Relaxed structures from a DFT study of CH3 adsorbed on Rh(111) precovered with 1.9 (Cp) per nm²

They can include metastable forms and reference structures, such as a clean host or a free molecule. Learned potentials proposed many of the starting structures, and made any amorphous part.

A slab (C16H18Rh100), relaxed in rev-vdW-DF2 with the first 50 atoms held:
134
Lattice="13.4753 0 0 -6.7377 11.67 0 0 0 22.5" pbc="T T F"
Rh 0 1.556 6
Rh 2.695 1.556 6
Rh 5.39 1.556 6
Rh 8.085 1.556 6
Rh 10.78 1.556 6
Rh -1.347 3.89 6
Rh 1.348 3.89 6
Rh 4.043 3.89 6
Rh 6.738 3.89 6
Rh 9.433 3.89 6
Rh -2.695 6.224 6
Rh 0 6.224 6
Rh 2.695 6.224 6
Rh 5.39 6.224 6
Rh 8.085 6.224 6
Rh -4.043 8.558 6
Rh -1.347 8.558 6
Rh 1.348 8.558 6
Rh 4.043 8.558 6
Rh 6.738 8.558 6
Rh -5.39 10.892 6
Rh -2.695 10.892 6
Rh 0 10.892 6
Rh 2.695 10.892 6
Rh 5.39 10.892 6
Rh 1.348 0.778 8.2
Rh 4.043 0.778 8.2
Rh 6.738 0.778 8.2
Rh 9.433 0.778 8.2
Rh 12.128 0.778 8.2
Rh 0 3.112 8.2
Rh 2.695 3.112 8.2
Rh 5.39 3.112 8.2
Rh 8.085 3.112 8.2
Rh 10.78 3.112 8.2
Rh -1.347 5.446 8.2
Rh 1.348 5.446 8.2
Rh 4.043 5.446 8.2
Rh 6.738 5.446 8.2
Rh 9.433 5.446 8.2
Rh -2.695 7.78 8.2
Rh 0 7.78 8.2
Rh 2.695 7.78 8.2
Rh 5.39 7.78 8.2
Rh 8.085 7.78 8.2
Rh -4.043 10.114 8.2
Rh -1.347 10.114 8.2
Rh 1.348 10.114 8.2
Rh 4.043 10.114 8.2
Rh 6.738 10.114 8.2
Rh 0 0.003 10.374
Rh 5.403 0.003 10.376
Rh -1.339 2.337 10.383
Rh 1.341 2.329 10.362
Rh 4.038 2.337 10.369
Rh 6.736 2.346 10.37
Rh 9.438 2.328 10.354
Rh -2.686 4.662 10.368
Rh -0.005 4.668 10.372
Rh 2.699 4.663 10.367
Rh 5.391 4.668 10.373
Rh 8.074 4.662 10.373
Rh -1.342 7.009 10.359
Rh 1.354 7.008 10.381
Rh 4.056 7 10.372
Rh 6.723 7.005 10.377
Rh 9.428 6.999 10.357
Rh -5.392 9.349 10.374
Rh -2.686 9.337 10.358
Rh 0.003 9.335 10.372
Rh 2.683 9.329 10.374
Rh 5.387 9.35 10.372
Rh -4.047 11.662 10.382
Rh 1.336 11.664 10.377
Rh 4.051 11.66 10.38
Rh 5.396 1.543 12.509
Rh 2.714 1.572 12.512
Rh 8.093 1.57 12.518
Rh 10.752 1.573 12.51
Rh 1.349 3.889 12.52
Rh 9.439 3.881 12.512
Rh -2.708 6.229 12.514
Rh 0.001 6.201 12.505
Rh 2.685 6.229 12.508
Rh 8.112 6.243 12.506
Rh -4.032 8.55 12.513
Rh 6.737 8.547 12.505
Rh 4.041 8.557 12.511
Rh -2.706 10.898 12.507
Rh 2.708 10.904 12.508
Rh 0.008 1.574 12.598
Rh 4.026 3.882 12.615
Rh -1.365 8.546 12.598
Rh -1.356 3.913 12.665
Rh 6.751 3.883 12.698
Rh 5.388 6.24 12.703
Rh 1.354 8.544 12.701
Rh -5.373 10.888 12.694
Rh -0.002 10.905 12.707
Rh 5.374 10.893 12.701
C 0.032 0.995 14.639
C 4.534 4.169 14.646
C -0.879 8.817 14.638
C 1.197 0.087 14.698
C 12.313 0.126 14.698
C 5.895 3.594 14.704
C -1.458 4.117 14.739
C 6.857 4.661 14.731
C 4.711 5.636 14.704
C 6.117 5.94 14.732
C 0.48 8.24 14.699
C 1.443 9.306 14.736
C -0.701 10.283 14.702
C -6.003 10.397 14.726
C 5.994 10.42 14.729
C 0.704 10.587 14.738
H -2.007 5.03 15.016
H 2.17 0.412 15.073
H 11.352 0.483 15.072
H 6.087 2.587 15.076
H -0.431 4.174 15.135
H 7.87 4.573 15.129
H 3.932 6.301 15.08
H 6.547 6.857 15.137
H 0.667 7.229 15.068
H 2.451 9.217 15.145
H -5.43 9.557 15.122
H 5.401 9.601 15.14
H -1.482 10.95 15.072
H 1.131 11.504 15.146
H 0.051 1.939 15.19
H 11.495 3.239 15.151
H 3.715 3.696 15.2
H -1.702 8.34 15.182

A slab (C16H18Rh100), relaxed in rev-vdW-DF2 with the first 50 atoms held:
134
Lattice="13.4753 0 0 -6.7377 11.67 0 0 0 22.5" pbc="T T F"
Rh 0 1.556 6
Rh 2.695 1.556 6
Rh 5.39 1.556 6
Rh 8.085 1.556 6
Rh 10.78 1.556 6
Rh -1.347 3.89 6
Rh 1.348 3.89 6
Rh 4.043 3.89 6
Rh 6.738 3.89 6
Rh 9.433 3.89 6
Rh -2.695 6.224 6
Rh 0 6.224 6
Rh 2.695 6.224 6
Rh 5.39 6.224 6
Rh 8.085 6.224 6
Rh -4.043 8.558 6
Rh -1.347 8.558 6
Rh 1.348 8.558 6
Rh 4.043 8.558 6
Rh 6.738 8.558 6
Rh -5.39 10.892 6
Rh -2.695 10.892 6
Rh 0 10.892 6
Rh 2.695 10.892 6
Rh 5.39 10.892 6
Rh 1.348 0.778 8.2
Rh 4.043 0.778 8.2
Rh 6.738 0.778 8.2
Rh 9.433 0.778 8.2
Rh 12.128 0.778 8.2
Rh 0 3.112 8.2
Rh 2.695 3.112 8.2
Rh 5.39 3.112 8.2
Rh 8.085 3.112 8.2
Rh 10.78 3.112 8.2
Rh -1.347 5.446 8.2
Rh 1.348 5.446 8.2
Rh 4.043 5.446 8.2
Rh 6.738 5.446 8.2
Rh 9.433 5.446 8.2
Rh -2.695 7.78 8.2
Rh 0 7.78 8.2
Rh 2.695 7.78 8.2
Rh 5.39 7.78 8.2
Rh 8.085 7.78 8.2
Rh -4.043 10.114 8.2
Rh -1.347 10.114 8.2
Rh 1.348 10.114 8.2
Rh 4.043 10.114 8.2
Rh 6.738 10.114 8.2
Rh 8.081 4.667 10.342
Rh 2.693 0.001 10.373
Rh -1.349 2.335 10.381
Rh 1.365 2.329 10.369
Rh 4.036 2.332 10.384
Rh 6.741 2.322 10.373
Rh 9.417 2.322 10.37
Rh 0.006 4.668 10.353
Rh 2.697 4.685 10.368
Rh 5.386 4.677 10.371
Rh 10.779 4.665 10.352
Rh -4.033 7.007 10.372
Rh -1.34 7.011 10.36
Rh 1.356 7.002 10.397
Rh 4.043 7.002 10.373
Rh 6.727 6.998 10.373
Rh 0.01 9.346 10.367
Rh 2.7 9.34 10.393
Rh 5.38 9.331 10.361
Rh 8.078 9.346 10.379
Rh -2.694 9.351 10.363
Rh -6.732 11.66 10.371
Rh -1.347 11.664 10.38
Rh 1.349 11.667 10.376
Rh 4.031 11.661 10.374
Rh -0.024 1.57 12.507
Rh 5.39 1.591 12.499
Rh 10.802 1.575 12.506
Rh 1.351 3.885 12.507
Rh 4.039 3.879 12.505
Rh 6.759 3.905 12.51
Rh 9.409 3.897 12.511
Rh 8.098 6.213 12.517
Rh -4.043 8.527 12.511
Rh 1.318 8.545 12.502
Rh -1.355 8.581 12.519
Rh 6.751 8.561 12.508
Rh 5.388 10.882 12.512
Rh -1.353 3.879 12.565
Rh -2.71 6.23 12.566
Rh -0.003 6.222 12.565
Rh 4.059 8.561 12.604
Rh -2.699 10.879 12.598
Rh -0.01 10.887 12.605
Rh 2.694 1.571 12.705
Rh 8.08 1.585 12.699
Rh 2.685 6.216 12.707
Rh 5.417 6.215 12.691
Rh -5.411 10.878 12.695
Rh 2.704 10.895 12.699
C -1.375 5.437 14.209
H -1.373 4.404 14.646
H -2.278 5.955 14.631
H -0.483 5.966 14.637
C 4.079 7.968 14.642
C -3.209 11.156 14.637
C 0.479 11.219 14.64
C 9.545 0.021 14.726
C 3.354 0.956 14.7
C 7.408 1.015 14.698
C 1.949 1.262 14.729
C 8.816 1.306 14.727
C 3.348 5.705 14.729
C 4.825 5.712 14.723
C 2.9 7.071 14.705
C 5.261 7.081 14.696
C -4.571 10.585 14.695
C 1.834 10.634 14.696
C -5.531 11.654 14.725
H 4.129 1.62 15.085
H 6.641 1.693 15.075
H 1.522 2.18 15.135
H 9.25 2.225 15.122
H 2.77 4.874 15.134
H 5.417 4.883 15.114
H 1.933 7.394 15.095
H 6.23 7.421 15.064
H -4.762 9.576 15.065
H 2.006 9.632 15.086
H -6.544 11.569 15.122
H 3.817 11.596 15.131
H 4.093 8.902 15.215
H -2.408 10.675 15.208
H -0.326 10.748 15.214

A slab (C16H18Rh100), relaxed in rev-vdW-DF2 with the first 50 atoms held:
134
Lattice="13.4753 0 0 -6.7377 11.67 0 0 0 22.5" pbc="T T F"
Rh 0 1.556 6
Rh 2.695 1.556 6
Rh 5.39 1.556 6
Rh 8.085 1.556 6
Rh 10.78 1.556 6
Rh -1.347 3.89 6
Rh 1.348 3.89 6
Rh 4.043 3.89 6
Rh 6.738 3.89 6
Rh 9.433 3.89 6
Rh -2.695 6.224 6
Rh 0 6.224 6
Rh 2.695 6.224 6
Rh 5.39 6.224 6
Rh 8.085 6.224 6
Rh -4.043 8.558 6
Rh -1.347 8.558 6
Rh 1.348 8.558 6
Rh 4.043 8.558 6
Rh 6.738 8.558 6
Rh -5.39 10.892 6
Rh -2.695 10.892 6
Rh 0 10.892 6
Rh 2.695 10.892 6
Rh 5.39 10.892 6
Rh 1.348 0.778 8.2
Rh 4.043 0.778 8.2
Rh 6.738 0.778 8.2
Rh 9.433 0.778 8.2
Rh 12.128 0.778 8.2
Rh 0 3.112 8.2
Rh 2.695 3.112 8.2
Rh 5.39 3.112 8.2
Rh 8.085 3.112 8.2
Rh 10.78 3.112 8.2
Rh -1.347 5.446 8.2
Rh 1.348 5.446 8.2
Rh 4.043 5.446 8.2
Rh 6.738 5.446 8.2
Rh 9.433 5.446 8.2
Rh -2.695 7.78 8.2
Rh 0 7.78 8.2
Rh 2.695 7.78 8.2
Rh 5.39 7.78 8.2
Rh 8.085 7.78 8.2
Rh -4.043 10.114 8.2
Rh -1.347 10.114 8.2
Rh 1.348 10.114 8.2
Rh 4.043 10.114 8.2
Rh 6.738 10.114 8.2
Rh 0 9.341 10.342
Rh 2.695 0.002 10.376
Rh 5.379 0.005 10.376
Rh 10.781 0.002 10.375
Rh 1.351 2.319 10.363
Rh 4.035 2.342 10.392
Rh 6.734 2.337 10.372
Rh 9.446 2.324 10.367
Rh 12.122 2.33 10.4
Rh 0.007 4.659 10.36
Rh 2.713 4.655 10.37
Rh 5.388 4.669 10.373
Rh 8.077 4.661 10.362
Rh 10.779 4.663 10.353
Rh -4.04 7.004 10.378
Rh -1.348 7.004 10.351
Rh 1.35 6.993 10.377
Rh 4.055 7.001 10.373
Rh 6.728 7.004 10.376
Rh 2.696 9.348 10.375
Rh 5.39 9.348 10.361
Rh -5.393 9.351 10.372
Rh -2.7 9.355 10.37
Rh 1.358 11.667 10.368
Rh 6.74 11.662 10.392
Rh 5.415 1.542 12.499
Rh 0.001 1.587 12.502
Rh 8.067 1.569 12.504
Rh 1.362 3.88 12.513
Rh 9.416 3.893 12.508
Rh 2.668 6.236 12.506
Rh 8.109 6.242 12.511
Rh -4.043 8.532 12.506
Rh 1.328 8.549 12.52
Rh 4.035 8.546 12.505
Rh -1.332 8.577 12.507
Rh 6.724 8.566 12.515
Rh -0.003 10.87 12.511
Rh 2.686 1.562 12.61
Rh -1.347 3.894 12.567
Rh 6.758 3.893 12.599
Rh -2.705 6.236 12.565
Rh 0.009 6.236 12.567
Rh 5.376 10.875 12.602
Rh 10.775 1.571 12.702
Rh 4.042 3.894 12.709
Rh 5.4 6.251 12.695
Rh -5.402 10.88 12.698
Rh -2.675 10.882 12.696
Rh 2.665 10.874 12.695
C -1.355 5.476 14.209
C 2.72 0.96 14.643
C 6.295 4.22 14.636
H -1.345 4.439 14.636
H -2.256 5.987 14.641
H -0.461 6.003 14.636
C 4.847 11.153 14.64
C 1.539 0.075 14.699
C 3.897 0.062 14.699
C 11.412 0.954 14.7
C 10.008 1.265 14.726
C 4.941 3.635 14.703
C 3.968 4.692 14.74
C 6.106 5.685 14.691
C 4.698 5.976 14.733
C -4.767 10.374 14.724
C -3.29 10.367 14.724
C 3.481 10.588 14.698
C 2.525 11.661 14.723
H 0.586 0.423 15.091
H 4.871 0.381 15.077
H 12.183 1.624 15.086
H 9.588 2.188 15.127
H 4.77 2.633 15.092
H 2.96 4.599 15.149
H 6.884 6.361 15.052
H 4.265 6.894 15.131
H -5.352 9.544 15.123
H -2.708 9.532 15.115
H 3.28 9.583 15.073
H 1.51 11.576 15.113
H 2.708 1.893 15.218
H 7.118 3.755 15.192
H 5.644 10.668 15.215

A slab (C16H18Rh100), relaxed in rev-vdW-DF2 with the first 50 atoms held:
134
Lattice="13.4753 0 0 -6.7377 11.67 0 0 0 22.5" pbc="T T F"
Rh 0 1.556 6
Rh 2.695 1.556 6
Rh 5.39 1.556 6
Rh 8.085 1.556 6
Rh 10.78 1.556 6
Rh -1.347 3.89 6
Rh 1.348 3.89 6
Rh 4.043 3.89 6
Rh 6.738 3.89 6
Rh 9.433 3.89 6
Rh -2.695 6.224 6
Rh 0 6.224 6
Rh 2.695 6.224 6
Rh 5.39 6.224 6
Rh 8.085 6.224 6
Rh -4.043 8.558 6
Rh -1.347 8.558 6
Rh 1.348 8.558 6
Rh 4.043 8.558 6
Rh 6.738 8.558 6
Rh -5.39 10.892 6
Rh -2.695 10.892 6
Rh 0 10.892 6
Rh 2.695 10.892 6
Rh 5.39 10.892 6
Rh 1.348 0.778 8.2
Rh 4.043 0.778 8.2
Rh 6.738 0.778 8.2
Rh 9.433 0.778 8.2
Rh 12.128 0.778 8.2
Rh 0 3.112 8.2
Rh 2.695 3.112 8.2
Rh 5.39 3.112 8.2
Rh 8.085 3.112 8.2
Rh 10.78 3.112 8.2
Rh -1.347 5.446 8.2
Rh 1.348 5.446 8.2
Rh 4.043 5.446 8.2
Rh 6.738 5.446 8.2
Rh 9.433 5.446 8.2
Rh -2.695 7.78 8.2
Rh 0 7.78 8.2
Rh 2.695 7.78 8.2
Rh 5.39 7.78 8.2
Rh 8.085 7.78 8.2
Rh -4.043 10.114 8.2
Rh -1.347 10.114 8.2
Rh 1.348 10.114 8.2
Rh 4.043 10.114 8.2
Rh 6.738 10.114 8.2
Rh 0.002 0.004 10.375
Rh 5.402 0.002 10.377
Rh -1.332 2.337 10.393
Rh 1.335 2.328 10.37
Rh 4.037 2.337 10.371
Rh 6.737 2.348 10.37
Rh 9.438 2.328 10.354
Rh -2.685 4.662 10.368
Rh -0.005 4.669 10.371
Rh 2.698 4.662 10.367
Rh 5.391 4.669 10.373
Rh 8.075 4.663 10.373
Rh -1.342 7.011 10.357
Rh 1.355 7.009 10.379
Rh 4.056 6.998 10.372
Rh 6.723 7.003 10.376
Rh 9.428 6.998 10.357
Rh -2.686 9.337 10.358
Rh 0.005 9.336 10.372
Rh 2.684 9.33 10.375
Rh 5.389 9.343 10.362
Rh -5.39 9.35 10.377
Rh -4.048 11.665 10.379
Rh 1.336 11.665 10.377
Rh 4.049 11.667 10.368
Rh 5.394 1.543 12.508
Rh 2.711 1.573 12.508
Rh 8.096 1.571 12.517
Rh 10.755 1.576 12.511
Rh 1.348 3.898 12.518
Rh 9.439 3.884 12.513
Rh -2.709 6.234 12.513
Rh 0.005 6.206 12.503
Rh 2.686 6.231 12.508
Rh 8.113 6.242 12.506
Rh 6.738 8.546 12.509
Rh -4.034 8.551 12.515
Rh 4.051 8.562 12.513
Rh -2.704 10.896 12.504
Rh 2.718 10.91 12.509
Rh 4.026 3.882 12.614
Rh -1.363 8.549 12.598
Rh 5.375 10.878 12.605
Rh -0.008 1.568 12.695
Rh -1.355 3.929 12.667
Rh 6.751 3.883 12.698
Rh 5.388 6.24 12.704
Rh 1.358 8.548 12.697
Rh -5.376 10.878 12.693
Rh 0.001 10.908 12.706
C 4.534 4.163 14.645
C -0.874 8.827 14.638
C 5.897 11.124 14.638
C 12.791 0.921 14.695
C 0.716 1.246 14.729
C 5.897 3.592 14.703
C -1.449 4.232 14.732
C 6.856 4.661 14.732
C 4.708 5.631 14.704
C 6.112 5.938 14.733
C 0.483 8.243 14.696
C 1.452 9.305 14.732
C -0.688 10.292 14.702
C 0.718 10.589 14.735
C 7.266 10.567 14.696
C -5.264 11.649 14.728
H -1.582 5.297 14.978
H 12.002 1.574 15.067
H 1.127 2.171 15.137
H 6.092 2.584 15.075
H 11.168 3.666 15.127
H 7.869 4.576 15.13
H 3.926 6.295 15.078
H 6.537 6.857 15.14
H 0.667 7.231 15.064
H 2.46 9.21 15.138
H 7.476 9.562 15.067
H -1.464 10.962 15.077
H 1.151 11.504 15.141
H -4.251 11.575 15.127
H 3.718 3.688 15.203
H -0.511 3.873 15.182
H -1.698 8.354 15.184
H 5.085 10.639 15.193
